1. p(2×2) asymmetric-dimer phase of clean Si0.5Ge0.5(100), C atom (in C8H13Pt; bonded to 3 C) of reacted Pt(MeCp)Me3 (split into C8H13Pt (on Ge and Si) and CH3 (on Si)), surface coverage 0.82 nm⁻²: r2SCAN on r2SCAN+rVV10 geometries (remark: one random arrangement of the alloy; other products may be lower) atoms-in-molecules (AIM) charge on C in the ground state -0.12 e
2. bare Ge(001)-2×1, band of the scissor of PH2 bonded to Ge (one mode per cell) at the reacting site after the step PH3(g) → PH2* + H* (at the two atoms of one dimer (bare Ge and bare Ge)), simulation cell of 2.6 nm²: rev-vdW-DF2 (remark: not checked against measurements; the product may have lower forms) surface-normal component of the infrared intensity per cell 1.0 km/mol
3. gaseous WEtF5, name: ethylpentafluorotungsten: G0W0@ωB97X-D3(BJ)//ωB97X-D3(BJ) (remark: not checked against measurements) E_B of occupied level 7 (numbered from the HOMO, degenerate levels grouped) 15.6 eV, E_B of occupied level 8 (numbered from the HOMO, degenerate levels grouped) 15.9 eV, E_B of occupied level 9 (numbered from the HOMO, degenerate levels grouped) 16.2 eV, E_B of occupied level 10 (numbered from the HOMO, degenerate levels grouped) 16.9 eV, E_B of occupied level 11 (numbered from the HOMO, degenerate levels grouped) 17.4 eV, E_B of occupied level 12 (numbered from the HOMO, degenerate levels grouped) 17.7 eV
4. amorphous indium-gallium oxide (1:1 In:Ga), O atom (bonded to 2 In and 2 Ga; 2.67 Å from the defect) at an O vacancy holding two H (charge 0; as two H on metals; the missing O was bonded to 3 Ga; nearest metals Ga at 1.6 Å, Ga at 2.1 Å, Ga at 2.4 Å, In at 3.3 Å and Ga at 3.4 Å): LAK on r2SCAN geometries (remark: such values missed their lab check; a learned potential made the glass; includes a lasting rearrangement of the glass) ¹⁷O quadrupole coupling C_Q (eQV_zz/h) 2.69 MHz
5. Ta-O bond breaking by F⁻(aq) in Ta2O5 modeled as a TaO(OH)2-OTaO(OH)2 cluster, 1 explicit waters added, 1 mol/L etchant, incoming group attaches to the metal first: B3LYP-D4/C-PCM (remark: this method missed its lab check; the metal has fewer neighbors than in many solids, so may react far more easily than its film; the metal may hold too few waters; with so few waters the barrier may be far off; ωB97M-V's barriers on metals are below measured ones; forms with a further bridge, which can be much lower, were left out) ΔG(lower → upper point) at T = 25 °C using the barrier-determining pair from ωB97M-V 38.9 kJ mol⁻¹
6. wurtzite ZnS with 4.17% Cd on the cation sublattice, cell and ions relaxed to zero stress, one Zn46Cd2S48 SQS cell, single ferroelectric domain: LDA (remark: not checked against measurements) e33 0.21 C m⁻², e31 -0.17 C m⁻², e15 -0.11 C m⁻², e31,f -0.24 C m⁻²
7. hydroxylated wurtzite ZnO(10-10) with 3.0 terminal OH, 3.0 bridging OH and 3.0 H2O per nm², reaction O-H* + AlCl3 → O-AlCl2* + HCl (first ligand exchange), surface supercell of 1.34 nm²: ωB97M-V//r2SCAN+rVV10 (remark: r2SCAN+rVV10 missed its lab check on barriers; other bonds change too) activation energy referenced to an intermediate 0.90 eV, E_TS − E(separated reactants) -2.01 eV, ΔE‡_rev (referenced to an intermediate) 0.82 eV, max(E_j − E_i) over all states i and later states j of the reaction path, including the desorbed state 1.07 eV
8. low-cristobalite SiO2(101) (single-silanol coverage: 4.9 nm⁻²), band of the skeletal bend at C bonded to three C and Ru (the 3rd highest in wavenumber of 4 such; 2 modes per cell) at the reacting site after the step O-H* + Ru(EtCp)(dmpd) → O-Ru(dmpd)* + EtCpH (dmpd = 2,4-dimethylpentadienyl), simulation cell of 1.6 nm²: r2SCAN+rVV10 (remark: such values missed their lab check in r2SCAN+rVV10; the product may have lower forms) ω_harm (intensity-weighted mean) 544 cm-1, ν̃_harm with H replaced by ²H 445 cm-1
9. amorphous oxide with a metal composition of In:Ga:Zn = 1:4:1, O atom (bonded to 3 Ga; 2.96 Å from the defect) at an O vacancy (charge +2; the missing O was bonded to 2 Ga and 2 Zn; nearest metals Ga at 2.0 Å, Zn at 2.4 Å, Ga at 2.8 Å, Zn at 2.9 Å and Zn at 3.3 Å): HSE06 on r2SCAN geometries (remark: such values missed their lab check; a learned potential made the glass) ¹⁷O quadrupole coupling C_Q (eQV_zz/h) 5.40 MHz
10. Ti-substituted Pca2₁ HfO2, 12.5% of cation sites, (001) thin film, in-plane biaxial strain -2%, one Hf28Ti4O64 quasirandom supercell, homogeneous ferroelectric switching with the path passing through the tetragonal polymorph: LDA (remark: the same calculation in r2SCAN+rVV10 missed its lab check; the tetragonal structure is distorted; real films switch at far lower fields) forward-switching intrinsic E_c, from the steepest gradient of the energy–polarization path 19.5 MV/cm, theoretical intrinsic coercivity from the steepest slope of the polarization-reversal path, backward 26.7 MV/cm
11. Rh in Fm-3m, C-vacancy pair (C_i–V_Rh): PBEsol (remark: not checked against measurements) ΔE_f relative to the most stable C site 1.56 eV
12. Ga vacancy with added H near the interface of Al2O3 on As-terminated In0.5Ga0.5As(001), interface 1 (Al2O3 on the upper As-terminated In0.5Ga0.5As(001) face), 5.4 Å into the In0.5Ga0.5As: r2SCAN (remark: one site in one model; shallow levels aren't counted) stable charge state at the VBM of In0.5Ga0.5As -1 e, stable defect charge state at E_F = E_C of In0.5Ga0.5As -2 e